| Formula | Theory | Remark | Calculated dielectric film band gap (E_g) [eV] |
|---|---|---|---|
| a-Y0.6Al0.4O1.5/4H-SiC stack | dielectric-dependent PBE0 | a learned potential made the glass | 6.21 |
| a-AlO1.29N0.14/gallium nitride stack | dielectric-dependent PBE0 | a learned potential made the glass | 6.48 |
| amorphous Si0.9Ge0.1O2 on GaN | dielectric-dependent PBE0 | a learned potential made the glass | 9.24 |
| a-Si2Ta2O9/4H-SiC stack | dielectric-dependent PBE0 | a learned potential made the glass | 6.76 |
| amorphous AlLuO3 on GaN | dielectric-dependent PBE0 | a learned potential made the glass | 6.40 |
| a-Si0.8Al0.2O1.9/gallium nitride stack | dielectric-dependent PBE0 | a learned potential made the glass | 8.98 |
| a-Al2Ba2O5/gallium nitride stack | dielectric-dependent PBE0 | a learned potential made the glass | 5.55 |
| amorphous Al0.9Si0.1N1.03 on 4H-SiC | dielectric-dependent PBE0 | a learned potential made the glass | 3.73 |